Calculated properties

| compound | case | method | remark | base-10 logarithm of the forward rate constant in s⁻¹ at 25 °C, with the adsorbed state as the initial state | base-10 logarithm of the forward rate constant in s⁻¹ at 250 °C, with the adsorbed state as the initial state | base-10 logarithm of the forward rate constant in s⁻¹ at 600 °C, with the adsorbed state as the initial state |
|---|---|---|---|---|---|---|
| Si0.5Ge0.5(100)-(2×1), with one H on each dimer atom | etch step (*Ge)(*GeH)(*Si)SiH + HF(g) + H2O(g) → (*Ge)(*GeH)(*Si)SiF + H2(g) + H2O(g) (HF replacing H, with H2O as the proton's relay), at a site where one Si atom starts bonded to H at 1.49, Si at 2.36, Ge at 2.40, Ge at 2.45 Å, 1.22 nm² cell | transition-state theory on HSE06-D3(BJ)//r²SCAN+rVV10 | r2SCAN+rVV10 missed its lab check on barriers; one random arrangement of the alloy | -5.8 | 1.8 | 5.7 |